Simulation summary

Task: estimate the DFT (PBE) result for Hg substituting for Al (site 1 of 2) in InGaAlP3 in P3m1 (1 in 6) (remark: doubtful: it includes the strain energy of another functional's geometry).
Answer: ΔE$_{sub}$ 2.18 eV

Task: estimate the MACE-MPA-0 (machine-learned potential) result for cubic CdS in No. 216.
Answer: maximum zone-centre vibrational frequency of the computational cell 262.1 cm⁻¹

Task: estimate the DFT (PBE) result for a neutral sulfur-on-platinum antisite in tetragonal PtS (biaxially strained by -0.75% in the (001) plane, supercell of 32 atoms, sulfur-rich) (remark: doubtful: it includes the strain energy of another functional's geometry).
Answer: ΔE$_f$ 0.80 eV

Task: estimate the DFT (PBE) result for Ge substituting for P in Al4P3N in P-43m (1 in 12).
Answer: ΔE$_{sub}$ 2.16 eV

Task: estimate the DFT (PBE) result for a neutral lithium vacancy (site 2 of 6) in Li$_{11}$Mg in No. 187 (supercell size: 48 atoms).
Answer: mean density of states in a window of roughly ±0.4 eV centred on E$_F$ 0.457 states/eV per atom

Task: estimate the PBE+D3(BJ) result for a (11-20)-oriented surface of Na$_3$Cl$_2$Br in No. 187 (8.0 Å thin film).
Answer: electron affinity χ 2.38 eV

Q: What does DFT (PBE) give for a neutral silver-on-copper antisite in Li$_4$AgCuBi$_2$ in No. 160 (supercell size: 32 atoms) (remark: doubtful)?
A: The mean density of states in a window of roughly ±0.4 eV centred on E$_F$ is 0.106 states/eV per atom.

Q: What does DFT (PBE) give for CsPbI$_2$Br perovskite in No. 123?
A: The orientationally averaged effective hole mass (harmonic average) is 0.162 m_0.

Q: What does DFT (PBEsol) give for a neutral sulfur vacancy (site 2 of 3) in ordered Mg$_{0.875}$Zn$_{0.125}$S in No. 65 (supercell size: 32 atoms)?
A: The computed max. energy gap near E$_F$ is 1.691 eV and the computed energy of the lowest unoccupied state relative to the highest occupied state is 1.691 eV.

Task: estimate the r2SCAN meta-GGA result for ZrTiMoN$_3$ in No. 6.
Answer: lattice parameter a 5.461 Å, b-axis length 3.069 Å, c-axis lattice parameter 7.625 Å, crystallographic density D$_x$ 7.200 g/cm³, nearest-neighbor distance averaged over all atoms 2.107 Å and conventional unit-cell parameter β 90.78 degrees

Task: estimate the DFT (PBE) result for the (0001) surface of HfZr3 in P63/mmc (5.1 Å film).
Answer: work function Φ 3.59 eV

Q: What does r2SCAN meta-GGA give for a Nb2WCN2(11-20) slab in P3m1 (8.8 Å film)?
A: The mean density of states in a window of roughly ±0.2 eV centred on E$_F$ is 0.493 states/eV per atom.

Q: What does PBE0@PBE give for a neutral Mo-on-W antisite in WMoTe4 in P-6m2 (24-atom cell)?
A: The computed max. energy gap near E$_F$ is 1.794 eV and the computed energy of the lowest unoccupied state relative to the highest occupied state is 1.794 eV.

Q: What does MACE-MPA-0+D3(BJ) (machine-learned potential) give for a (010)-oriented surface of Al$_3$PAsSb in No. 8 (4.1 Å thin film)?
A: The specific surface energy is 0.78 J/m2.

Q: What does PBE+D3(BJ) give for a neutral germanium-on-tin antisite in ordered Sn$_{0.5}$Ge$_{0.5}$Se$_2$ in No. 10 (in-plane biaxial strain of +1.5%, (100) orientation (parent hexagonal {0001}), 24-atom simulation cell)?
A: The mean density of states in a window of roughly ±0.4 eV centred on E$_F$ is 0.290 states/eV per atom.

Task: estimate the DFT (PBEsol) result for TaW$_3$ in No. 65.
Answer: E$_{form}$ -0.06 eV atom⁻¹